PBE0-D3(BJ) on r2SCAN+rVV10 geometries run on a-LaAlO₃, reaction La-O + CH3OH → La-OCH3 + H-O of one molecule with one La-O bond, at one 2.33 Å bond picked as typical, with the attacked La bonded to 7 O, and the leaving O to 1 Al and 2 La at angles of 98° and 131° to the bond (remark: not checked against measurements; a learned potential made the glass; other bonds change too; the search is unsure in glasses with a metal; includes a lasting rearrangement of the glass) finished: reactant complex energy with respect to the isolated molecule and the empty glass = 0.77 eV
DFT-PBEsol run on single Pt atom adsorbed on Ir(111) at a biaxial strain of −3% (remark: not checked against measurements) finished: hopping diffusion barrier E_hop along the lowest-barrier direction = 0.271 eV